Calculated properties

SrAgAuGe (Amm2) | r2SCAN | volume 23 Å³ per atom
B2SeS2 (P2_1/c) | r²SCAN+rVV10 | volume 21 Å³ per atom